DFT results

At the DFT-r2SCAN level, Mg at the Ir/β-Si3N4 coincidence phase boundary, (111) plane of Ir against (0001) plane of β-Si3N4 (one impurity atom per 1.60 nm², near-coincidence match of 25:3 surface cells, in-plane rotation 30°, misfit accommodated by straining Si3N4 3.2% and 3.2%) (remark: this method missed its lab check; an idealized interface, with no sites tried inside the Si3N4; the fracture surfaces are metastable) shows a change in ideal work of separation per segregant atom, Rice-Wang thermodynamic model, segregant on the Ir fracture surface (negative if embrittling) of 0.81 eV and a ΔW_sep per unit area, solute staying with the Ir slab on separation of 0.08 J/m^2.

At the RPBE level, Mg substituting for Ni at the coincidence interface of NiAl(110) with O-terminated α-quartz SiO2(0001) (one solute atom per 1.74 nm², matched at 15:8 surface cells, rotated by 30°, SiO2 strained by 2.9% and 0.8%) (remark: the same calculation in r2SCAN missed its lab check; an idealized interface, with no sites tried inside the SiO2; the partner has distorted; the conductor would break within itself first; the fracture surfaces are metastable; the bare oxygen-rich face may have a lower form) shows a Rice-Wang ΔW_sep per solute, solute retained on the cleaved NiAl surface (< 0 embrittling) of 0.09 eV.